DFT results

HSE06 gives palladium-site scandium (site 1 of 2) in D022 TaPd3 (1 in every 27 substituted) a substitutional energy of 1.02 eV.
PET-MAD-S 1.6 (machine-learned potential) predicts that In substituting for Ag (6-fold site) in Ca3Ag8 (Im-3m) (1 in 32) has a substitutional energy of -0.26 eV.
LDA predicts that As substituting for P in YNiP2 (I-4m2) (1 in 18) (remark: doubtful: it includes the strain energy of another functional's geometry) has a substitutional energy of 0.47 eV.
r2SCAN+SOC predicts that germanium-site indium (5-fold site) in Ba2MgAu4Ge3 (C222) (1 in every 9 substituted) (remark: doubtful: it includes the strain energy of another functional's geometry) has a substitutional energy of -0.23 eV.
PBEsol predicts that iron-site copper in WFeCo2 (P4/mmm) (1 in every 8 substituted) has a substitutional energy of 0.73 eV.
PET-OMAD-S (machine-learned potential) predicts that Ti substituting for Zr in ZrNi2Al5 (I4/mmm) (1 in 5) has a substitutional energy of 0.51 eV.
BEEF-vdW gives barium-site scandium (20-fold site) in β-K2SO4-type barium orthosilicate (1 in every 8 substituted) a substitutional energy of 2.04 eV.
HSE06 predicts that cobalt-site iridium in TaCoAl5 (P4/mmm) (1 in every 4 substituted) has a substitutional energy of -1.52 eV.
r2SCAN predicts that magnesium-site indium in MgRh2Al (P4/mmm) (1 in every 8 substituted) has a substitutional energy of -0.21 eV.
AM05 gives strontium-site calcium in BaSrPtZn (R3m) (1 in every 7 substituted) (remark: doubtful: it includes the strain energy of another functional's geometry) a substitutional energy of 0.05 eV.
HSE06 gives tantalum-site tungsten in Ta2GaC MAX phase (P63/mmc) (1 in every 16 substituted) a substitutional energy of 1.40 eV.
r2SCAN gives P substituting for Se in MgZn5S5Se (P3m1) (1 in 4) a substitutional energy of 1.99 eV.
vdW-DF2 gives aluminum-site silicon (site 1 of 3) in InAl3B2P6 (P3m1) (1 in every 9 substituted) a substitutional energy of 2.11 eV.
SG4 gives aluminum-site scandium (6-fold site) in theta-alumina (1 in every 24 substituted) a substitutional energy of -0.81 eV.
HSE06 predicts that hafnium-site calcium in cotunnite hafnium oxide (1 in every 16 substituted) (remark: doubtful: it includes the strain energy of another functional's geometry) has a substitutional energy of 8.04 eV.
r2SCAN+SOC gives W substituting for Nb in HfNb2C3 (P-3m1) (1 in 8) a substitutional energy of 1.72 eV.